Calculated properties

Compound; Space group; Case; Method; Remark; Result
vacuum-separated Hf0.5Zr0.5O2 (-111) slab containing 5 cation layers and constructed from the monoclinic structure (space group P21/c); -; Hf and Zr in alternate planes, with 1 × (O added as a peroxide) on each face per 44 Å² cell; r2SCAN+rVV10; not checked against measurements; "mean bond length of peroxide O bound to 2 cations (at the face with the lower vacuum level) 2.23 Å; mean Bader charge of peroxide O bound to 2 cations (at the face with the lower vacuum level) -0.62 e; mean bond length of peroxide O bound to 3 cations (at the face with the lower vacuum level) 2.24 Å; mean Bader charge of peroxide O bound to 3 cations (at the face with the lower vacuum level) -0.79 e"
hydrolysis of the Si–Ge bond in the SiGe cluster model SiF3-GeH3 by H2O in aqueous solution; -; 3 further explicit waters, in pure water, associative path; PBE0-D3(BJ)/SMD//B3LYP-D4; "this method missed its lab check; the change with temperature is unreliable; ωB97M-V's barriers for Ge and SiGe are far above those from measured etch rates"; "log10 of the Eyring rate per bond in s⁻¹ (80 °C, in pure water) 0.5; log10 of the Eyring rate per bond in s⁻¹ (160 °C, in pure water) 1.4"
reaction Ir(MeCp)(cod)(g) + 9/2 CH3CH2OH(g) → Ir(s) + 9/2 CH3CHO(g) + 7 C2H4(g); -; cod: 1,5-cyclooctadiene; optB88-vdW//rev-vdW-DF2; this method missed its lab check, putting depositions too far uphill; "electronic reaction energy 5.21 eV; reaction free energy with each gas at 1 bar (200 °C) -0.77 eV; reaction free energy with each gas at 1 bar (300 °C) -1.84 eV; reaction free energy with each gas at 1 bar (400 °C) -2.91 eV"
one Zr atom on free-standing pristine hexagonal bilayer SiO2; -; -; HSE06+rVV10 on r2SCAN+rVV10 geometries; the same calculation in r2SCAN+rVV10 missed its lab check; "binding energy (at its deepest site, against the free atom, positive if bound) 1.95 eV; energy relative to the free atom (at the transition state for passing through) 0.48 eV"
ZrO2 in the polar orthorhombic Pca2_1 structure with Gd replacing 12.5% and Ti replacing 6.25% of the cations, charge-balanced by vacancies on 3.12% of the O sites; -; stress-free, one quasi-random Zr26Gd4Ti2O62 cell, uniform polarization reversal with oxygen crossing the cation planes, through Pbcm; PBEsol; "the same calculation in r2SCAN+rVV10 missed its lab check; the polar phase is strongly distorted; real films switch at far lower fields"; "intrinsic coercive field from the path's steepest slope (forward) 14.9 MV/cm; intrinsic coercive field from the path's steepest slope (backward) 21.8 MV/cm"
amorphous InGaZnO4 quenched at 270 K/ps; -; "O atom (bonded to 2 In and 2 Zn; 3.40 Å from the defect) at an O vacancy (charge 0; the missing O was bonded to 2 In and 1 Zn; nearest metals Zn at 1.7 Å, In at 1.8 Å, In at 2.3 Å, Ga at 3.2 Å and Ga at 3.2 Å)"; HSE06 on r2SCAN geometries; "such values missed their lab check; a learned potential made the glass"; quadrupole coupling C_Q of ¹⁷O 2.85 MHz
amorphous-phase In2O3; -; "O atom (bonded to 4 In; to 3 In without the defect; 3.24 Å from the defect) at interstitial H (charge -1; as H on metal; nearest metals In at 1.9 Å, In at 1.9 Å, In at 2.7 Å, In at 2.7 Å and In at 3.4 Å)"; r2SCAN; "not checked against measurements; a learned potential made the glass; usually not the lowest form at this charge; includes a lasting rearrangement of the glass; without the cell's charged background, about 0.2 eV higher per unit of positive charge; with the core hole its sign may differ"; "initial-state O 1s binding-energy shift (relative to its element's mean in the defect-free film) -0.07 eV; initial-state O 1s binding-energy shift (relative to the same atom without the defect) 0.16 eV"
4H-SiC; P63mc; Sc on Si's site, 4H polytype, quasi-cubic (k) Si site, charge -1, no free-carrier scattering, 1e20 defects/cm³, 300 K, relaxation-time approximation; r2SCAN + T-matrix and Boltzmann transport; "this method missed its lab check on dopants that give free carriers; the defect's scattering is probably a little low"; "phonon frequency (below which 50% of the heat is carried) 2.7 THz; phonon mean free path (below which 50% of the heat is carried) 1400 nm"